Computed values

The reaction SiHCl(g) → SiHCl* (addition to dangling bonds; one Si atom bonds to the bare site) at a bare Si atom on otherwise H-covered 2×1 surface of 3C-SiC(001) (a neighbouring Si bears H, 1.52 nm² cell) was studied in RPBE//r2SCAN+rVV10 (remark: not checked against measurements), where its reaction energy relative to the separated reactants equals -1.57 eV.